Crystal  System  Functional  Remark  E(substitutional O) − E(most stable O state there) [eV]  Relative energy of interstitial O, referenced to the most stable O state there [eV]
O diffusion along the coincidence interface of Cu(111) with Si-terminated 3C-SiC(111)  matched at 13:9 surface cells, rotated by 13.9°, SiC strained by -1.4% and -1.4%  DFT-r2SCAN  this method missed its lab check; an idealized interface  0.12  0.00
GB diffusion of O in fcc Ir, Σ9 (221)[1-10] symmetric tilt boundary  -  RPBE  the same calculation in r2SCAN missed its lab check  0.00  0.18